Simulation summary

DFT-r2SCAN run on La3Ni2Ru in P4/mmm, 99Ru Mössbauer spectrum finished: δ_IS (Ru, rel. to Ru metal) = -0.04 mm/s, Ru quadrupole coupling constant = 0.23 mm/s, main component V_zz of the EFG tensor at Ru = 3.00 ×10²¹ V/m², EFG asymmetry (Ru) = 0.00
DFT-r2SCAN run on Co₃Ru in P6̄m2, No. 187, 99Ru Mössbauer spectroscopy finished: δ_IS (Ru, rel. to Ru metal) = 0.15 mm/s, Ru quadrupole coupling constant = 0.29 mm/s, main component V_zz of the EFG tensor at Ru = 3.69 ×10²¹ V/m², EFG asymmetry (Ru) = 0.00
DFT-r2SCAN run on ScRuRhAl in F4̄3m, No. 216, 99Ru Mössbauer spectroscopy finished: δ_IS (Ru, rel. to Ru metal) = -0.40 mm/s, Ru quadrupole coupling constant = 0.00 mm/s
DFT-r2SCAN run on Li₂RuF₆ in P4₂/mnm, No. 136, 99Ru Mössbauer spectroscopy finished: δ_IS (Ru, rel. to Ru metal) = -0.32 mm/s, Ru quadrupole coupling constant = 1.74 mm/s, main component V_zz of the EFG tensor at Ru = 22.5 ×10²¹ V/m², EFG asymmetry (Ru) = 0.13
DFT-r2SCAN run on Y₃RuB₇ in Cmcm, No. 63, 99Ru Mössbauer spectroscopy finished: δ_IS (Ru, rel. to Ru metal) = -0.18 mm/s, Ru quadrupole coupling constant = -0.12 mm/s, main component V_zz of the EFG tensor at Ru = -1.54 ×10²¹ V/m², EFG asymmetry (Ru) = 0.26
DFT-r2SCAN run on ThRu3Si2 in P6/mmm, 99Ru Mössbauer spectrum finished: δ_IS (Ru, rel. to Ru metal) = -0.29 mm/s, Ru quadrupole coupling constant = 0.62 mm/s, main component V_zz of the EFG tensor at Ru = 7.95 ×10²¹ V/m², EFG asymmetry (Ru) = 0.14
r²SCAN+rVV10 run on InRuF₆ in C2/m, No. 12, 99Ru Mössbauer spectroscopy finished: δ_IS (Ru, rel. to Ru metal) = -0.74 mm/s, Ru quadrupole coupling constant = -1.27 mm/s, main component V_zz of the EFG tensor at Ru = -16.4 ×10²¹ V/m², EFG asymmetry (Ru) = 0.18
DFT-r2SCAN run on RuPdPt14 in P4/mmm, 99Ru Mössbauer spectrum finished: δ_IS (Ru, rel. to Ru metal) = -0.37 mm/s, Ru quadrupole coupling constant = 0.06 mm/s, main component V_zz of the EFG tensor at Ru = 0.79 ×10²¹ V/m², EFG asymmetry (Ru) = 0.00
DFT-r2SCAN run on CaRuO₄ in Pbcn, No. 60, 99Ru Mössbauer spectroscopy finished: δ_IS (Ru, rel. to Ru metal) = 0.36 mm/s, Ru quadrupole coupling constant = 0.64 mm/s, main component V_zz of the EFG tensor at Ru = 8.24 ×10²¹ V/m², EFG asymmetry (Ru) = 0.48
DFT-r2SCAN run on Zr₄RuRh₃ in I4/mmm, No. 139, 99Ru Mössbauer spectroscopy finished: δ_IS (Ru, rel. to Ru metal) = 0.03 mm/s, Ru quadrupole coupling constant = 0.04 mm/s, main component V_zz of the EFG tensor at Ru = 0.50 ×10²¹ V/m², EFG asymmetry (Ru) = 0.00
DFT-r2SCAN run on NiRuPt₂ in Pmmm, No. 47, 99Ru Mössbauer spectroscopy finished: δ_IS (Ru, rel. to Ru metal) = -0.26 mm/s, Ru quadrupole coupling constant = 0.15 mm/s, main component V_zz of the EFG tensor at Ru = 1.98 ×10²¹ V/m², EFG asymmetry (Ru) = 0.11
DFT-r2SCAN run on V₅CrRu₂ in I4/mmm, No. 139, 99Ru Mössbauer spectroscopy finished: δ_IS (Ru, rel. to Ru metal) = 0.13 mm/s, Ru quadrupole coupling constant = -0.21 mm/s, main component V_zz of the EFG tensor at Ru = -2.74 ×10²¹ V/m², EFG asymmetry (Ru) = 0.00